Computed values

BaGaAl in P3m1, neutral Al vacancy, 54-atom cell | N12 | density of states within about 0.4 eV of the Fermi level: 0.719 states/eV per atom
W2Co2NiRh in C2 | HSE12s | density of states within about 0.4 eV of the Fermi level: 0.544 states/eV per atom
Sc2AuAg3 in P4mm | DFT-PBEsol | density of states within about 0.4 eV of the Fermi level: 0.396 states/eV per atom
MgRuNiGa in F-43m | DFT (LDA) | density of states within about 0.4 eV of the Fermi level: 0.469 states/eV per atom
Nb3Au2 in I4/mmm, Sn replacing Au, on 1 of 10 sublattice sites | DFT-r2SCAN | density of states within about 0.4 eV of the Fermi level: 0.571 states/eV per atom
Zr7TaC4N4 in Pm | DFT-HSE06 | density of states within about 0.4 eV of the Fermi level: 0.238 states/eV per atom
CaPd6In6 in C2/m, neutral vacancy on the Pd sublattice (site 1 of 2), supercell size: 26 atoms | DFT-r2SCAN | density of states within about 0.4 eV of the Fermi level: 0.442 states/eV per atom
ordered NbWGe1.5Si2.5 in Pmm2, As replacing Ge (site 2 of 3), on 1 of 6 sublattice sites | GAM | density of states within about 0.4 eV of the Fermi level: 0.265 states/eV per atom
TaRhP in Pnma, Sb replacing P, on 1 of 8 sublattice sites | DFT-HSE06 | density of states within about 0.4 eV of the Fermi level: 0.378 states/eV per atom
U2W in I4/mmm, neutral antisite U on the W sublattice, supercell size: 27 atoms | DFT-r2SCAN | density of states within about 0.4 eV of the Fermi level: 1.946 states/eV per atom
Ag6InSb in P-6m2, Cu replacing Ag (site 1 of 2), on 1 of 18 sublattice sites | DFT-r2SCAN | density of states within about 0.4 eV of the Fermi level: 0.279 states/eV per atom
Sc4Cu2GaAl in R-3m, Si substituting for Al, 1 in 4 | DFT-r2SCAN | density of states within about 0.4 eV of the Fermi level: 0.620 states/eV per atom
Mn2Ni3Si in P6_3/mmc | DFT (LDA) | density of states within about 0.4 eV of the Fermi level: 0.768 states/eV per atom | spin polarisation near the Fermi level: -29.15 % | largest spin moment on one atom: 3.538 μB
RhSn2 in I4/mcm | DFT (LDA) | density of states within about 0.4 eV of the Fermi level: 0.413 states/eV per atom
PtSbS in P213, neutral S-on-Pt antisite, 24-atom cell | DFT-r2SCAN | density of states within about 0.4 eV of the Fermi level: 0.414 states/eV per atom
C15 TiCo2 in Fd-3m, Mg substituting for Co, 1 in 16 | r2SCAN+rVV10 | density of states within about 0.4 eV of the Fermi level: 1.304 states/eV per atom